At the optB88-vdW//rev-vdW-DF2 level, the elementary step IrCl(CO)3* → IrCl(CO)2* + CO* on Ir(111) at an Zn precoverage of 15.5 nm⁻² (1.03 nm² cell) (remark: the same calculation in rev-vdW-DF2 missed its lab check on clean surfaces' barriers; the barrier may be too high, as the path starts above the reactants' lowest state; the path may rise further; only an estimate, as no saddle converged; further bonds break past the saddle) shows an apparent activation barrier, referenced to the gas-phase reactant of -0.13 eV.
According to optB88-vdW//rev-vdW-DF2, the reaction CH3CH(CH3)OH* → CH3CH(CH2)OH* + H* on Ru(0001) precovered with 1.3 cod per nm² (1.59 nm² cell, cod: 1,5-cyclooctadiene) (remark: the same calculation in rev-vdW-DF2 missed its lab check on clean surfaces' barriers; any barrier to entering the layer is left out) has an apparent activation barrier, referenced to the gas-phase reactant of 0.04 eV.
At the optB88-vdW//rev-vdW-DF2 level, *Si2H6 → *SiH3SiH2 + *H on Rh(111) predosed with fluorine to 11.9 atoms nm⁻² (1.01 nm² cell) (remark: the same calculation in rev-vdW-DF2 missed its lab check on clean surfaces' barriers; the saddle has no imaginary mode on a rigid slab; a reactant or product has no intact minimum) shows an apparent activation barrier, referenced to the gas-phase reactant of -0.77 eV.
At the RPBE//rev-vdW-DF2 level, the reaction MoO2(acac)2* → MoO(acac)2* + O* on Mo(110) precovered with 9.1 NH per nm² (1.75 nm² cell, acac: acetylacetonate) (remark: the layer has a lower arrangement that the search missed; the barrier may be too high, as the path starts above the reactants' lowest state; the layer rearranges into a higher form than its reference, and a lower one may exist; any barrier to entering the layer is left out) shows an apparent activation barrier, referenced to the gas-phase reactant of 1.61 eV.